DFT results

an As dangling bond (backed by one As, one Ga and one In) with S in place of the As near the interface of Al2O3 on As-terminated In0.5Ga0.5As(001) (top interface Al2O3/In0.5Ga0.5As(001) with As termination, no. 1, 0.9 Å on the In0.5Ga0.5As side) was studied in HSE06 (remark: one site in one model; a metastable level; includes a wider rearrangement of the stack; this method missed its lab check), where its -1/-2 trap level above the In0.5Ga0.5As valence band edge equals 0.00 eV.